HgC₂Se₂ in Pc / PBEsol / average distance from the Hg site to its 3 nearest neighbors 2.539 angstrom